Simulation summary

monoclinic Hf<sub>2</sub>GeSi<sub>3</sub>N<sub>8</sub> (space group Pm)
functional: PET-OMat-S (machine-learned potential)
atomic volume: 13 A^3/atom

vacancy-ordered double perovskite Rb2SnBr6 (space group Fm-3m), (111) surface, 6.4 Å film
functional: DFT (PBEsol)
ionization potential: 6.3 eV

MgO (space group Fm-3m)
functional: DFT (PBE)
maximum zone-centre phonon frequency ω<sub>max</sub> of the modelled cell: 524.7 cm⁻¹

orthorhombic ordered W<sub>0.5</sub>Mo<sub>0.5</sub>N (space group Pmc2<sub>1</sub>), neutral V<sub>N</sub> center (next to 4 Mo and 2 W), vs. pure elements, 32 atoms/cell
functional: DFT (r2SCAN)
defect formation enthalpy ΔH<sub>f</sub>: 2.2 eV

CoNiAl2 (space group P21), (100) surface, 4.6 Å film
functional: DFT (PBEsol)
work function Φ: 4.7 eV

Pb4SSe3 (space group R-3m), Bi substituting for Se (site 1 of 2), 1 in 12
functional: SCAN
remark: doubtful: the cells may differ in a second way, such as a distortion that only some of them made, so their differences needn't come from the stated change
calculated largest energy gap near the Fermi level: 0.428 eV

orthorhombic ordered Sc<sub>0.625</sub>Al<sub>0.375</sub>N (space group Cmm2), neutral V<sub>Sc</sub> center (site 3 of 4), supercell size: 32 atoms
functional: DFT (PBEsol)
mean outward relaxation of the nearest neighbours around the defect: 0.083 Å
maximum atomic displacement in the host lattice: 0.123 Å

orthorhombic HfTa<sub>2</sub>Nb<sub>2</sub>C<sub>5</sub> (space group Imm2)
functional: DFT (PBEsol)
remark: doubtful: it includes the strain energy of another functional's geometry
formation energy from the elements: -0.7 eV/atom

Ni2B (space group I4/mcm), neutral Ni vacancy, 24-atom cell, Ni-rich
functional: DFT (PBE)
defect formation enthalpy ΔH<sub>f</sub>: 1.6 eV

orthorhombic TiNbS<sub>4</sub> (space group Cmmm), Cl<sub>S</sub> center (next to 2 Nb and 1 Ti), 1 out of 16
functional: DFT-LDA
remark: doubtful: it includes the strain energy of another functional's geometry
substitution energy E<sub>sub</sub>: -0.9 eV

rock-salt scandium nitride (space group Fm-3m), (001) facet, 9.0-Å-thick slab
functional: PET-MAD-S 1.6+D3(BJ) (machine-learned potential)
surface energy per unit area: 1.8 J m⁻²

monoclinic InGaAlBSb<sub>4</sub> (space group Cm), (010) facet, 4.3-Å-thick slab
functional: DFT (r2SCAN)
ionization potential: 5.3 eV

orthorhombic TiNbSi<sub>4</sub> (space group Pmma), (100) facet, 7.1-Å-thick slab
functional: DFT (r2SCAN)
work function Φ: 4.5 eV

BaMnAu2 (space group P4/mmm)
functional: rVV10
magnetization M: 1.0 Bohr magnetons per atom

r-boron nitride, two-dimensional crystal, thickness of 3 layers
functional: rev-vdW-DF2
mean nearest-neighbor separation: 1.451 Å
thickness excluding van der Waals radii: 6.548 Å
average interlayer spacing: 3.273 Å

rhombohedral CdSiN<sub>2</sub> (space group R3m), (11-20) facet, 4.7-Å-thick slab
functional: WC
ionization potential: 5.1 eV

trigonal Hf<sub>2</sub>TiN<sub>3</sub> (space group P-3m1), (10-10) facet, 5.5-Å-thick slab
functional: PET-MAD-S 1.6 (machine-learned potential)
surface energy per unit area: 2.8 J m⁻²

β-Si3N4 (space group P63/m), C substituting for N (site 2 of 2), 1 in 16
functional: DFT-LDA
remark: doubtful: the moment doesn't fit the electron count, so bands are partly filled on this k-mesh
net magnetic moment of the simulation cell (spin only): 0.501 Bohr magnetons
maximum atom-resolved spin moment: 0.327 Bohr magnetons

monoclinic TiVS<sub>4</sub> (space group P2/m), two-dimensional crystal, thickness of 2 layers
functional: PBE+D3(BJ)
remark: doubtful
near-E<sub>F</sub> spin polarization: 25.84 %
maximum atom-resolved spin moment: 0.423 Bohr magnetons

monoclinic Mg<sub>5</sub>Cd<sub>2</sub>O<sub>7</sub> (space group C2/m), neutral V<sub>O</sub> center (site 3 of 4), supercell size: 42 atoms
functional: DFT (PBEsol)
mean outward relaxation of the nearest neighbours around the defect: -0.015 Å
maximum atomic displacement in the host lattice: 0.679 Å

rhombohedral InAlPBi (space group R3m), (11-20) facet, 6.5-Å-thick slab
functional: DFT (PBEsol)
mean nearest-neighbor separation: 2.493 Å
film thickness (nucleus to nucleus): 5.106 Å
closest atom–atom distance: 2.320 Å

L12 LiAl<sub>3</sub>, (111) facet, 16.3-Å-thick slab
functional: DFT (r2SCAN)
work function Φ: 3.9 eV

tetragonal SrCo<sub>2</sub>As<sub>2</sub> (space group I4/mmm)
functional: vdW-DF-cx
magnetization M: 0.2 Bohr magnetons per atom

monoclinic Co<sub>3</sub>Ni<sub>2</sub> (space group C2/m)
functional: PET-OMat-S (machine-learned potential)
atomic volume: 11 A^3/atom

beta-cesium chloride, (001) facet, 3.5-Å-thick slab
functional: HSE06@PBE
ionization potential: 6.7 eV
observed: CsCl (Pm-3m): ionisation energy = 7.71 eV (photoelectric threshold)

monoclinic In<sub>3</sub>Al<sub>5</sub>GaN<sub>9</sub> (space group Cm), near pair
functional: DFT (PBE)
pair interaction energy E<sub>int</sub> (negative values indicate attraction): 0.011 eV

SrAl<sub>4</sub>, (100) slab, ca. 9 Å thick, outermost strontium exchanged for lanthanum
functional: DFT (PBEsol)
calculated energy band gap: 0.0 eV

rhombohedral NiFe (space group R-3m), (10-10) facet, 3.6-Å-thick slab
functional: DFT (PBEsol)
N(E) within ~0.2 eV of E<sub>F</sub>: 1.193 states/eV per atom
near-E<sub>F</sub> spin polarization: -70.44 %
maximum atom-resolved spin moment: 2.848 Bohr magnetons

monoclinic ordered Sc<sub>0.8</sub>Al<sub>0.2</sub>N (space group C2/m)
functional: hybrid DFT (HSE06)
calculated energy band gap: 1.3 eV

orthorhombic HfTaMoNb<sub>2</sub>C<sub>5</sub> (space group Imm2)
functional: PW91
formation energy from the elements: -0.6 eV/atom

Al<sub>2</sub>Cu, (100) slab, ca. 9 Å thick, outermost aluminum exchanged for iridium
functional: PW91
N(E) within ~0.2 eV of E<sub>F</sub>: 0.482 states/eV per atom

monoclinic Pt<sub>2</sub>Ni<sub>3</sub> (space group C2/m), (001) facet, 4.2-Å-thick slab
functional: DFT (PBE)
N(E) within ~0.2 eV of E<sub>F</sub>: 1.720 states/eV per atom
near-E<sub>F</sub> spin polarization: -71.47 %
maximum atom-resolved spin moment: 0.944 Bohr magnetons